Computed values

TaV2C2 (R-3m), biaxially strained by +0.8% in the (11-20) plane by BEEF-vdW => density of states within about 0.2 eV of the Fermi level 0.558 states/eV per atom
Pt8Ni (I4/mmm) by PET-OMat-S (machine-learned potential) (remark: without LO-TO splitting) => top optical phonon 173 cm⁻¹
Os2Al3Ga (C2) by DFT (PBEsol) => calculated band gap 0.5 eV
germanium diiodide (P6_3mc), constrained to the GeAt2 lattice by hybrid DFT (HSE06) => mean electron mass 0.31 electron masses
Au4Ag3 (Immm) by vdW-DF3-opt1 => calculated band gap 0.0 eV
Sr2ZnSb2 (Cmc2_1) by MACE-MPA-0 (machine-learned potential) => energy of formation -0.8 eV per atom
CsAlTe2 (Ama2) by DFT (r2SCAN) (remark: doubtful) => hole mass (harmonic mean over directions) 1.498 m_e
nitrogen (C222_1), P = 1 GPa by HSE06+D3 (remark: doubtful: two programs disagree under rev-vdW-DF2) => lattice constant a 3.852 Å, lattice constant c 6.365 Å
Cu2TiF6 (P-31m) by DFT (PBEsol) (remark: doubtful) => mean electronic relative permittivity 8.447, long-wavelength refractive index (mean over directions) 2.906
Sn3Si3P8 (Pm) by PET-OMAD-S (machine-learned potential) => energy of formation 0.1 eV per atom
L10 NiFe (P4/mmm), +4.5% shear strain between [001] and [110] by DFT (PBEsol) => mean distance to the nearest neighbour 2.427 Å, shortest distance from Ni to its first shell of neighbours 2.427 Å, longest distance from Ni to its first shell of neighbours 2.539 Å
Mo4Mn5CrCo2 (C2/m) by SevenNet-l3i5 (machine-learned potential) => shear modulus (Hill average) 74.22 GPa, Young's modulus (Hill average) 195.3 GPa, Poisson's ratio (Hill average) 0.316, longitudinal speed of sound in a polycrystal 5.476 km/s, transverse speed of sound in a polycrystal 2.842 km/s, elastic Debye temperature 408.4 K
Sc2PSe (Pmmn), constrained to the Sc2AsSe lattice by vdW-DF3-opt1 => calculated band gap 0.0 eV
SrTaO3 (I4/mcm), +1.5% uniaxial strain along [110] by WC => density of states within about 0.2 eV of the Fermi level 0.242 states/eV per atom
La2Co2PbGe3Si2 (Ima2) by hybrid DFT (HSE06) => density of states within about 0.4 eV of the Fermi level 0.279 states/eV per atom
Mg4RuAg3 (P4/mmm) by DFT (r2SCAN) => elastic constant C33 105.1 GPa, elastic constant C44 58.38 GPa, Poisson's ratio (Hill average) 0.304
TaMoN2 (P-6m2) by optB88-vdW => volume 11 Å³ per atom
Sr2ZrO2Se2 (I4/mmm) by DD-RSH-CAM+SOC => calculated band gap 3.2 eV
SnPSe (Immm) by DFT (r2SCAN) => calculated band gap 0.0 eV
Ba2Ca4TiO8 (I4/mmm) by WC => calculated band gap 2.6 eV
Cu2HgTiS2Se2 (Fmm2) by DFT (r2SCAN) => volume 22 Å³ per atom
LiSr2AuO4 (P4/mmm), biaxially strained by +2% in the (001) plane by hybrid DFT (HSE06) => calculated band gap 3.0 eV
Hf4CoNi3Si4 (Pmm2), on the lattice of V4CoNi3Si4 by vdW-DF-C09 => density of states within about 0.4 eV of the Fermi level 0.460 states/eV per atom
Ba4AgP (P2/m) by hybrid DFT (HSE06) => calculated band gap 0.0 eV